First-principles data

LAK run on ZrMoSe3Te (space group P3m1), S substituting for Se (S(Se)) (site 3 of 3), 1 in 12 (remark: doubtful: it includes the strain energy of another functional's geometry) finished: ΔE_sub = -0.6 eV
r²SCAN+rVV10 run on Föppl-structure LiO, Fe substituting for Li (Fe(Li)) (site 1 of 2), 1 in 36 finished: net spin magnetisation per cell = 3 μ_B, largest local magnetic moment (spin contribution) = 3.378 μ_B
PBEsol+DMFT run on Ti2Pt2NiCuZn2 (space group P-4m2) finished: largest persistent d-electron local moment in the paramagnet = 0.166 μ_B, largest instantaneous d-shell magnetic moment = 1.617 μ_B
DFT-r2SCAN run on Zr4FeCo3 (space group I4/mmm) finished: net spin moment = 0.4 μB per atom
rev-vdW-DF2 run on TaNb4Ge3 (101) (space group I4/mcm), 9.1 Å film finished: near-Fermi-level density of states (DOS, window half-width ≈ 0.2 eV) = 0.646 states/eV per atom
DFT (LDA) run on CTa2, (11-20) slab, about 8 Å thick, with Sc for the outermost Ta finished: workfunction = 3.1 eV
MVS run on BaCuCrAs2 (space group I-4m2), (100) surface, 6.1 Å film (remark: doubtful: the cells may differ in a second way, such as a distortion that only some of them made, so their differences needn't come from the stated change) finished: spin polarization ratio near the Fermi energy = 74.25 %
DFT-HSE06 run on CuBi3O6 (space group P2/m), (110) surface, 12.6 Å film finished: conduction band minimum below the vacuum level = 4.5 eV
HSEsol run on Hf5N4 (100) (space group I4/m), 10.6 Å film finished: near-Fermi-level density of states (DOS, window half-width ≈ 0.2 eV) = 0.389 states/eV per atom
r²SCAN+SOC run on Sr5In3 (space group Fmmm), Ba substituting for Sr (Ba(Sr)) (8-fold site), 1 in 20 finished: near-Fermi-level density of states (DOS, window half-width ≈ 0.4 eV) = 0.977 states/eV per atom
DFT-PBEsol run on MgSc2Sn2 (space group P4/mbm) finished: near-Fermi-level density of states (DOS, window half-width ≈ 0.2 eV) = 0.445 states/eV per atom, VRH shear modulus G = 46.34 GPa, isotropic Young's modulus in the Voigt–Reuss–Hill (VRH) scheme = 114.0 GPa, elastic stiffness coefficient c11 = 118.2 GPa, elastic stiffness coefficient c12 = 49.44 GPa, elastic stiffness coefficient c13 = 47.03 GPa
DFT (LDA) run on HfZrN (space group P2/m) (remark: doubtful: it includes the strain energy of another functional's geometry) finished: excess enthalpy over a mechanical mixture of P-3m1 Hf2N and P-3m1 Zr2N = 0.589 meV/atom
r²SCAN+SOC run on Y2Hf2N3 (001) (space group C2/m), 5.5 Å film finished: near-Fermi-level density of states (DOS, window half-width ≈ 0.2 eV) = 0.713 states/eV per atom
MACE-MPA-0 (machine-learned potential) run on Cr4SnS8 (space group F-43m) finished: bulk modulus B = 48 GPa
DFT-PBEsol run on Ir2Ni3Cu3Al8 (space group P4mm) finished: near-Fermi-level density of states (DOS, window half-width ≈ 0.4 eV) = 0.340 states/eV per atom
DFT-HSE06 run on Nb2Ru (space group P-3m1) finished: near-Fermi-level density of states (DOS, window half-width ≈ 0.2 eV) = 0.318 states/eV per atom
RS-DDH run on MgB2F8 (space group C2/m), neutral B vacancy (V(B)), 33-atom cell (remark: doubtful) finished: calculated largest gap near EF = 7.568 eV
PBEsol+SOC run on Ti6PtSn (space group Pm-3), Zn substituting for Pt (Zn(Pt)), 1 in 4 finished: near-Fermi-level density of states (DOS, window half-width ≈ 0.4 eV) = 1.168 states/eV per atom
DFT-HSE06 run on SnGeSe2 (space group P21/c) finished: calculated Eg = 1.2 eV
DFT-PBEsol run on HfSn3S7Se (space group Cm) finished: calculated ε(lowest unoccupied) − ε(highest occupied) = 0.064 eV
DFT-PBEsol run on RuRh3Al4 (space group Pmmm), neutral O interstitial, 32-atom cell, from the pure elements finished: defect formation energy = 0.8 eV
DFT-PBEsol run on Fe4Al3Si (110) (space group P4/mmm), 7.9 Å film finished: average nearest-neighbor distance ⟨dNN⟩ = 2.412 Å, film thickness t from the outermost nuclear positions = 6.506 Å, shortest interatomic distance = 2.329 Å
AM05 run on NbV5 (space group P-3m1), (10-10) surface, 14.8 Å film finished: near-Fermi-level density of states (DOS, window half-width ≈ 0.2 eV) = 1.604 states/eV per atom
DFT-r2SCAN run on ScNbGe (space group I4/mmm), neutral Ge vacancy (V(Ge)), 30-atom cell finished: near-Fermi-level density of states (DOS, window half-width ≈ 0.4 eV) = 0.836 states/eV per atom
DFT (LDA) run on MgYGe (space group I4/mmm), Sb substituting for Ge (Sb(Ge)), 1 in 10 (remark: doubtful: it includes the strain energy of another functional's geometry) finished: ΔE_sub = -0.5 eV
DFT-HSE06 run on NaSr2InBr6 (space group R3) finished: lattice parameter a = 7.864 Å, c = 20.89 Å
MACE-MPA-0 (machine-learned potential) run on TiHfCN (space group P4/mmm), neutral C interstitial, 32-atom cell, from the pure elements (remark: doubtful) finished: defect formation energy = 3.8 eV
rMS-RPBEl run on Rh (space group R-3m) finished: near-Fermi-level density of states (DOS, window half-width ≈ 0.2 eV) = 1.469 states/eV per atom, ⟨vF⟩ = 4.086 10⁵ m/s
DFT-HSE06 run on Sc8As3PSb4 (space group I4/mmm) finished: formation energy from the elements = -1.3 eV atom⁻¹
DFT-PBEsol run on Y2Se2Te (space group Immm) finished: VRH shear modulus G = 22.52 GPa, isotropic Young's modulus in the Voigt–Reuss–Hill (VRH) scheme = 57.12 GPa, VRH Poisson's ratio = 0.268, longitudinal wave velocity of the polycrystalline aggregate = 3.776 km s⁻¹, transverse acoustic velocity vT in polycrystalline form = 2.125 km s⁻¹, Debye temperature from elastic constants = 224.4 K
optPBE-vdW run on BaRhAl6 (space group P4/mmm), neutral Rh vacancy (V(Rh)), 32-atom cell, from the pure elements finished: defect formation energy = 3.1 eV
DFT-PBEsol run on Ti2Pd2InGa (space group P-6m2), Zr substituting for Ti (Zr(Ti)), 1 in 12 finished: ΔE_sub = -0.3 eV